First-principles data

Mn3RhH (Ama2) by r2SCAN → volume 12 A^3/atom
RbMnP (P4/nmm) by r2SCAN+rVV10 → volume 24 A^3/atom
Li7O3 (P-3m1) by r2SCAN → volume 9 A^3/atom
V2Pd3Au (Cm) by r2SCAN → volume 15 A^3/atom
SiTeO5 (P2_1) by r2SCAN+rVV10 → volume 12 A^3/atom
AgNiPS4 (Pna2_1) by r2SCAN+rVV10 → volume 19 A^3/atom
VSb3S6 (P2_1/m) by r2SCAN+rVV10 → volume 23 A^3/atom
NiCoO2 (R-3m) by r2SCAN+U → volume 9 A^3/atom
Sr2Mn2Co4Ni4Be3Si3As4 (I4/mmm) by r2SCAN → volume 14 A^3/atom
MnScThO5 (Pc) by r2SCAN+U → volume 12 A^3/atom
ScFeC2 (P6_3/mmc) by PBEsol → volume 10 A^3/atom
BaMgSbBr (P4/nmm) by r2SCAN → volume 33 A^3/atom